Calculated properties

Q: What does r2SCAN+rVV10 give for CsRbBeBr4 (P21/m)?
A: The average volume per atom is 33.0 Å^3/atom.

Q: What does r2SCAN give for Fe2Co2Ni2GaAl (P-4m2)?
A: The average volume per atom is 11.7 Å^3/atom.

Q: What does r2SCAN+U give for MgCoF5 (C2/c)?
A: The average volume per atom is 12.0 Å^3/atom.

Task: estimate the r2SCAN result for W2Co3Rh3 (Amm2).
Answer: average volume per atom 13.0 Å^3/atom

Q: What does r2SCAN give for Pd3Sn2Te2 (P21/c)?
A: The average volume per atom is 22.7 Å^3/atom.

Task: estimate the r2SCAN result for Ba2InGe2 (P4/mbm).
Answer: average volume per atom 31.0 Å^3/atom

Task: estimate the r2SCAN result for Y2PtAu (P21/m).
Answer: average volume per atom 22.9 Å^3/atom

Task: estimate the r2SCAN+rVV10 result for Fr2PuCl6 (P-3m1).
Answer: average volume per atom 32.5 Å^3/atom

Q: What does r2SCAN give for Sc2PtAg (P4/mmm)?
A: The average volume per atom is 18.6 Å^3/atom.

Q: What does r2SCAN+rVV10 give for NpSbTe4 (C2/m)?
A: The average volume per atom is 34.9 Å^3/atom.

Q: What does r2SCAN+rVV10 give for InCmBr6 (C2)?
A: The average volume per atom is 33.4 Å^3/atom.

Task: estimate the r2SCAN+rVV10 result for CsEuTaS4 (P21/m).
Answer: average volume per atom 30.1 Å^3/atom

Q: What does r2SCAN give for TaSb3O8 (P1)?
A: The average volume per atom is 13.3 Å^3/atom.

Q: What does r2SCAN give for RbK2NpO5 (Immm)?
A: The average volume per atom is 18.6 Å^3/atom.

Q: What does r2SCAN give for ErCuSb2 (P4/nmm)?
A: The average volume per atom is 22.3 Å^3/atom.

Task: estimate the r2SCAN result for Fe8Cu (I4/mmm).
Answer: average volume per atom 11.8 Å^3/atom